Relaxed structures from a DFT study of Si on In's site next to Zn on In's site in In2O3 (Ia-3); on the In site with 6 O at a mean 2.19 Å and the In site with 6 O at a mean 2.19 Å

They can include metastable forms, forms that only their symmetry keeps from distorting, and reference structures, such as a clean host or a free molecule. Many lattices were held, and may come from another functional. Learned potentials proposed many of the starting structures, and made any amorphous part.

A supercell with the defect (62 In, 96 O, 1 Si and 1 Zn atoms, charge +1, net moment 1 μB), relaxed in HSE06:
160
Lattice="0 -10.157 -10.157 0 -10.157 10.157 -10.157 0 10.157" pbc="T T T"
In -2.198 -10.158 -7.628
In -0.003 -7.616 -7.275
O -0.986 -11.568 -6.458
O -1.421 -8.804 -6.064
Zn -2.656 -12.194 -5.159
In -0.028 -10.193 -5.112
O -3.637 -8.801 -4.102
O -4.144 -11.54 -3.734
O -1.39 -11.299 -3.744
O -0.973 -6.491 -3.739
O -1.632 -14.294 -3.227
In -0.002 -12.662 -2.889
In -2.875 -10.206 -2.583
In -2.2 -5.079 -2.54
Si -2.549 -15.342 -2.345
In -5.094 -12.653 -2.226
In -0.008 -7.627 -2.211
O -1.35 -9.231 -1.464
O -3.608 -14.428 -1.425
O -6.436 -11.119 -1.41
O -0.97 -3.669 -1.355
O -1.722 -16.34 -1.277
O -4.104 -8.761 -1.343
O -0.901 -13.632 -1.228
O -3.686 -11.567 -0.975
O -1.425 -6.44 -0.978
In 0 -20.286 -0.005
In -0.003 -15.221 -0.02
In -7.616 -12.347 0.005
In -0.001 -10.161 -0.014
In -5.087 -10.148 0.004
In -2.549 -7.969 -0.009
In -5.078 -5.076 0.024
In 0.001 -5.081 -0.012
In -2.533 -2.878 -0.004
In -2.578 -13.022 0.058
O -1.419 -1.315 0.932
O -3.638 -16.582 0.969
O -1.424 -11.505 0.981
O -6.499 -8.804 0.978
O -3.652 -6.418 1.016
O -0.992 -18.835 1.302
O -4.121 -13.829 1.337
O -6.043 -11.577 1.344
O -0.972 -8.741 1.311
O -1.351 -14.292 1.388
O -8.815 -11.119 1.414
O -3.738 -9.187 1.424
O -6.426 -6.052 1.436
O -1.332 -4.093 1.403
O -4.093 -3.656 1.375
In -5.059 -7.6 2.223
In -0.014 -2.533 2.204
In -2.197 -10.164 2.532
In -7.277 -10.146 2.534
In -2.887 -15.244 2.557
In -2.849 -5.03 2.581
In -5.091 -12.69 2.891
In -5.038 -2.517 2.912
O -8.812 -9.175 3.648
O -1.303 -6.033 3.643
O -3.759 -0.928 3.633
O -4.116 -16.655 3.734
O -1.337 -16.195 3.659
O -6.44 -14.257 3.653
O -0.974 -11.605 3.735
O -3.738 -11.128 3.658
O -6.036 -8.72 3.736
O -6.378 -4.102 3.666
O -9.234 -13.856 3.771
O -4.061 -6.471 3.826
O -3.673 -13.891 4.107
O -6.511 -11.489 4.106
O -1.414 -8.843 4.066
O -8.716 -6.416 4.105
O -3.543 -3.686 4.203
In -5.068 -20.305 5.076
In -2.539 -17.427 5.08
In -5.102 -15.239 5.081
In -7.641 -13.034 5.06
In -2.541 -12.351 5.08
In -5.08 -10.15 5.072
In -7.61 -7.954 5.074
In -2.479 -7.302 5.072
In -10.15 -5.076 5.08
In -5.005 -5.011 5.098
In -7.604 -2.89 5.07
O -1.414 -13.885 6.045
O -8.742 -11.501 6.037
O -3.669 -8.765 6.05
O -6.389 -6.415 6.043
O -6.527 -16.57 6.065
O -0.852 -6.69 6.249
O -6.096 -13.809 6.422
O -4.113 -11.565 6.416
O -9.203 -8.751 6.4
O -6.021 -3.67 6.437
O -6.403 -19.337 6.508
O -3.751 -16.196 6.503
O -8.894 -14.254 6.5
O -1.344 -11.108 6.507
O -6.431 -9.181 6.492
O -8.787 -4.122 6.492
O -3.553 -5.995 6.757
In -5.077 -17.777 7.286
In -5.086 -7.64 7.291
In -7.296 -15.232 7.625
In -7.964 -10.153 7.605
In -2.883 -10.147 7.613
In -7.252 -5.087 7.616
In -10.148 -17.782 7.87
In -5.085 -12.698 7.956
O -8.902 -16.206 8.718
O -3.745 -14.268 8.747
O -6.42 -11.132 8.725
O -1.354 -9.071 8.722
O -8.803 -6.047 8.725
O -6.085 -16.657 8.825
O -9.173 -11.566 8.802
O -4.123 -8.756 8.808
O -6.043 -6.503 8.82
O -9.194 -1.412 8.812
O -8.751 -18.95 9.166
O -6.512 -13.904 9.187
O -3.65 -11.5 9.171
O -8.744 -8.81 9.171
O -6.426 -3.723 9.183
In -2.581 -7.947 10.127
In -7.631 -17.44 10.165
In -7.612 -12.348 10.154
In -5.081 -10.18 10.164
In -7.627 -7.288 10.156
In -5.097 -5.103 10.188
O -8.742 -13.895 11.112
O -6.504 -8.824 11.122
O -8.723 -3.731 11.133
O -9.216 -16.642 11.474
O -6.046 -11.595 11.5
O -9.188 -6.5 11.484
O -8.817 -11.135 11.565
O -3.739 -9.183 11.558
O -6.42 -6.067 11.586
In -10.146 -12.699 12.349
In -5.078 -7.639 12.356
In -7.946 -15.225 12.698
In -7.269 -10.175 12.691
In -7.967 -5.082 12.685
In -10.142 -7.642 13.012
O -8.813 -9.207 13.794
O -9.17 -13.822 13.879
O -6.048 -8.742 13.889
O -8.678 -6.461 14.224
O -6.506 -11.5 14.268
In -10.144 -10.179 15.215
In -7.597 -7.991 15.228
In -10.08 -5.213 15.262
O -8.736 -11.529 16.203
O -9.141 -8.795 16.558
In -10.152 -12.7 17.428
In -7.955 -10.168 17.766
